Task: estimate the r2SCAN+rVV10 result for polar orthorhombic (Pca21) ZrO2 with La on 6.25% of the cation sites and compensating vacancies on 1.56% of the O sites ((111) film at -3% biaxial strain, one quasi-random Zr30La2O63 cell, uniform polarization reversal through the tetragonal structure) (remark: not checked against measurements; the tetragonal structure is distorted; the reversed state isn't stable).
Answer: barrier to reach the tetragonal phase 6.0 meV per formula unit

Q: What does HSE06 on r2SCAN+rVV10 geometries give for polar orthorhombic (Pca21) HfO2 with Y on 12.5% of the cation sites and compensating vacancies on 3.12% of the O sites, with the dopants filling adjacent cation planes in turn, normal to the polar phase's b axis (stress-free, Hf28Y4O62 cell, uniform polarization reversal through the tetragonal structure) (remark: not checked against measurements; the tetragonal structure is distorted; the reversed state isn't stable)?
A: The barrier to reach the tetragonal phase is 54.8 meV per formula unit.